Simulation summary

Task: estimate the r2SCAN meta-GGA result for Te substituting for As (site 3 of 3) in Al5BN3As3 (P3m1) (1 in 12).
Answer: ΔE_sub 1.60 eV